With HSE06 on r2SCAN geometries, we obtain for an O atom (bonded to 3 In and 1 Ga; 3.21 Å from the defect) at an O vacancy holding one H (charge -1; as H on metal; the missing O was bonded to 4 In; nearest metals In at 2.0 Å, In at 2.1 Å, In at 2.3 Å, In at 2.4 Å and In at 3.8 Å) in amorphous In-Ga-O with In:Ga = 1:1 (remark: such values missed their lab check; a learned potential made the glass; it may ionize in a larger cell; metals trap two of the electrons, and in HSE06 such forms are almost never as stable as charge +1) a ¹⁷O C_Q of 3.25 MHz. Calculations on O_i near the a-HfO₂/a-InGaZnO₄ interface (4.5 Å into the amorphous InGaZnO4 from interface 2, bonded to 2 O at charge +2, bonded to 1 In + 2 Zn at charge -2) with HISS (remark: one site in one model; not converged with the cell's size; the same calculation in HSE06 missed its lab check) yield an effective Hubbard correlation energy U of the defect at charge +1 of 0.89 eV. Calculations on Sc-N bond breaking by OH⁻(aq) in ScN modeled as a ScCl₂(H₂O)-NHSc(OH)₂(H₂O) cluster (3 further explicit waters, etchant at 1 mol/L, hydrolysis) with r2SCAN-D4/SMD//B3LYP-D4 (remark: this method missed its lab check; includes the metal's uptake of water; the metal may hold too few waters; forms with a further bridge, which can be much lower, were left out) yield a G(reactant complex) − G(separated reactants) at 25 °C of -119.9 kJ mol⁻¹, a Gibbs energy of the transition state relative to the separated reactants (Sc-N breaking and H transfer, 25 °C) of -75.4 kJ mol⁻¹ and a ΔG(separated reactants → product complex) at 25 °C of -178.3 kJ mol⁻¹. With PBEsol ΔSCF on r2SCAN+rVV10 geometries, we obtain for a C atom (bonded to 2 H and 2 C; C-C 1.52 Å) of intact adsorbed BuPO3H2 on amorphous SiO2 with 4.1 F per nm² (coverage 0.69 per nm²) (remark: not checked against measurements; one small patch, and a learned potential made the glass; the surface is metastable, as it has a lower form) a core-level C 1s binding-energy shift (relative to C bonded to 2 H and 2 C in gaseous BuPO3H2, 1.52 and 1.52 Å from its heavy neighbours) of 0.26 eV.